Calculated properties

Calculations on the reaction PH3(g) → PH2* + H* (dissociative adsorption) at the two atoms of one dimer (bare Si and bare Si) on clean Si(001)-2×1, strained by −1.5% in its plane (2.29 nm² cell) with r²SCAN+rVV10 (remark: not checked against measurements) yield an adsorption energy before reaction, E(adsorbed) − E(separated) of -1.30 eV and an overall reaction energy, from the separated reactants to the product of -2.35 eV.
With ωB97M-V//r²SCAN+rVV10 with a CCSD(T) cluster correction, we obtain for the reaction O-H* + SiHMe(OEt)2 → O-SiHMe(OEt)* + EtOH (first ligand exchange) on amorphous SiO2 with a surface OH concentration of 4.1 per nm² (1.45 nm² cell) (remark: not checked against measurements; one patch of a glass that a learned potential made) an adsorption energy before reaction, E(adsorbed) − E(separated) of -1.30 eV, a reaction energy from separated reactants to separated products of -0.75 eV, a ΔE_rxn from the separated reactants to the adsorbed products, prior to desorption of -1.30 eV and a product desorption energy of 0.55 eV.